Calculated properties

Formula & Space group & System & Method & Remark & Result \\
\hline
bromine-modified NiSi(010) (initially bare, 14.2 adsorbed Br/nm², Pnma indexing with b as the smallest lattice constant) & - & reaction 1/2 Br2(g) → Br(surface), 1.13 nm² supercell & RPBE//r2SCAN+rVV10 & not checked against measurements; a rebuilt layer, which a real surface needn't reach; the starting surface has a lower form & mean energy change of the reaction on going from zero to this coverage -0.86 eV; average reaction energy from 10.6 per nm² to this coverage -0.21 eV \\
H interstitial in amorphous In-Ga-Zn-O (In:Ga:Zn = 5:1:6) & - & sample size 28 (sites that can act as electron traps), Fermi level at E_C & HSE06 & a learned potential made the glass & percentage of sites with q = +1 as the lowest-energy charge state 100 % \\
a-In-Zn-O (cation ratio In:Zn = 1:5) & - & Zn atom (bonded to 4 O at 1.94 to 2.01 Å), defect-free, melt-quenched sample 1 & HSE06 on r2SCAN geometries & such values missed their lab check; a learned potential made the glass; the sign means little, as η is near 1 & zinc-67 quadrupolar coupling C_Q 16.0 MHz \\
α-Al2O3 & R-3c & Ge on Al's site next to a vacancy of Al, charge 0, spin 1, about C1 symmetry, nucleus: Al with 6 O at 1.82 to 2.00 Å, 1.93 Å from the atom with the most spin & HSE06 & the ground state is unsure; the isotropic part lacks core polarization & a_iso(²⁷Al) -11.9 MHz; ²⁷Al anisotropic hyperfine constant b (A∥ = a + 2b) 0.64 MHz \\
the reaction MoO((CH3)3CN)* → Mo((CH3)3CN)* + O* on Mo(110) & - & - & rev-vdW-DF2 & this method missed its lab check; a ligand is bound by another atom than usual; the saddle has no imaginary mode on a rigid slab; the barrier may be too low, as DFT didn't follow the whole path; an earlier saddle may be higher & E_a from the adsorbed reactant 0.48 eV \\
clean (101) surface of anatase TiO2 & - & etch step NF3(g) → F (on 1 Ti) + F (on 2 Ti) + NF (on 1 O), which frees NOF (NF3 breaking its N-F bond), 1.16 nm² supercell & ωB97M-V//r2SCAN+rVV10 & not checked against measurements & barrier height measured from the adsorbed state 1.18 eV; energy of the TS referenced to the separated reactants 0.75 eV; activation energy of the reverse reaction 4.63 eV; E_a,overall (largest rise from any state to a later one) 1.18 eV \\
elemental silicon (Si) & - & Ga at a substitutional site next to a Fe interstitial defect (Ga_Si–Fe_i), charge 0, spin 3/2, about C3v symmetry, nucleus: Si with 4 Si at 2.35 to 2.36 Å, 4.58 Å from the atom with the most spin, mean of 3 alike & HSE06 & - & Voronoi spin population of the atom 0.005 electrons; site-projected net spin of s character (PAW sphere) 0.001 electrons; p-projected spin magnetization within the atom's PAW sphere 0.003 electrons \\
5-atom palladium cluster on the (111) surface of copper & - & most stable structure located, not reacted with the substrate & RPBE & the same calculation in r2SCAN+rVV10 missed its lab check; this method wrongly makes the bulk metal magnetic & energy per atom relative to the bulk metal 0.27 eV \\
amorphous Ta2O5 with 4.7 OH/nm² & - & reaction O-H* + Hf(MeCp)2Me2 → O-Hf(MeCp)2Me* + CH4 (Hf(MeCp)2Me2 = dimethylbis(methylcyclopentadienyl)hafnium), supercell area 1.27 nm², p_gas = 10 Pa & transition-state theory on rev-vdW-DF2//r2SCAN+rVV10 & this method missed its lab check on sticking probabilities; one patch of a glass that a learned potential made; the saddle covers only part of the step; the slab has a lower form & log10 of the net rate per site in s⁻¹ at 150 °C, ignoring competing reactions 4.1; log10 of the net rate per site in s⁻¹ at 250 °C, ignoring competing reactions 4.1; log10 of the net rate per site in s⁻¹ at 350 °C, ignoring competing reactions 3.9; log10 of the net rate per site in s⁻¹ at 450 °C, ignoring competing reactions 3.5 \\
wurtzite AlN with Mg on 16.7% of the cation sites and Si on 16.7% of the cation sites & - & (0001) film at -2% biaxial strain, one quasi-random Al32Mg8Si8N48 cell, single domain & LDA & not checked against measurements & piezoelectric modulus e33 1.22 C/m2; piezoelectric modulus e31 -0.76 C/m2; piezoelectric modulus e15 -0.51 C/m2; clamped-film piezoelectric coefficient e31,f -1.11 C/m2 \\
Ir(211) with adsorbed SiH2 & - & - & rev-vdW-DF2 & some starts fell apart, so it may be short-lived & net charge of the adsorbed species by Bader analysis 0.70 e; adsorption-induced work function change at a coverage of one adsorbate per 1.09 nm² -0.05 eV; highest harmonic vibrational frequency of the adsorbate 2107 cm-1 \\
gas-phase oxidative addition Ru(tmm)(CO)2 + SiH2Cl2 → Ru(SiH2Cl)(tmm)Cl(CO)2 & - & tmm: trimethylenemethane & ωB97X-D3(BJ) & - & entropy of activation at 298 K with respect to the free reactants (singlet channel, 1 bar standard state) -190.3 J/(mol K); zero-point energy of the singlet transition state relative to the separated reactants 5.8 kJ/mol \\
NH2/NH-terminated β-Si3N4(0001) (6.0 and 6.0 nm⁻², respectively) & - & etch step (*N)2(*NH)Si(NH2) + HF(g) + NH3(g) → (*N)(*NH)SiF(NH2) + *NH + NH3(g) (HF breaking the Si-N back bond (to *N), with NH3 as the proton's relay), 1.50 nm² supercell & r2SCAN+rVV10 & this method missed its lab check on barriers & barrier height measured from the adsorbed state 1.69 eV; energy of the TS referenced to the separated reactants 0.46 eV \\
all-amorphous HfO2-on-In2O3 stack & - & Hf atom (bonded to 6 O at 1.94 to 2.49 Å; 3.0 Å from the defect's centre; 0.6 Å into the amorphous HfO2 from the interface) at an O vacancy with added 2 H (charge +4; 2.1 Å into the amorphous In2O3 from the interface) in a stack & PBEsol ΔSCF on HSE06 geometries & atoms' shifts narrowly missed their lab check; one small model of the interface; the passivant doesn't stay bonded at the defect; the frozen core made Hf's shifts 21% too large in test molecules & Hf 4f core-level shift relative to the same atom in the defect-free structure 0.87 eV; initial-state Hf 4f binding energy shift relative to the same atom in the defect-free structure 0.87 eV; final-state term of ΔE_B(Hf 4f) relative to the same atom in the defect-free model 0.00 eV \\
amorphous HfO2 with 6.7 OH groups/nm² & - & surface Hf atom (bonded to 6 O, and to N of the adsorbate; 3.8 Å below the adsorbate-free surface's top heavy atom) beside intact adsorbed benzotriazole, adsorbed at an areal density of 0.84/nm² & PBEsol ΔSCF on r2SCAN+rVV10 geometries & its lab check passed, but had no case like this; one small patch, and a learned potential made the glass; its calibration, in a metal, may not carry over; less sure for a transition metal in a compound & hafnium 4f7/2 ionisation energy referred to the adsorbate-free surface's vacuum level after calibration against a single measured line 19.94 eV \\
the reaction Ru(C6H6)(chd)* → Ru(cyclo[CCHCHCHCHCH])(chd)* + H* on Ru(0001) precovered with 10.1 H per nm² & - & 1.59 nm² cell, chd: 1,3-cyclohexadiene & harmonic transition-state theory on r2SCAN+rVV10//rev-vdW-DF2 & the same calculation in rev-vdW-DF2 missed its lab check on clean surfaces' barriers; the search may have missed a lower arrangement of the layer; any barrier to entering the layer is left out; may be too fast, as any rise to the separated fragments isn't counted & log10 of the unblocked reaction probability per gas-surface encounter at 300 °C (no blocking by the layer) 0.0 \\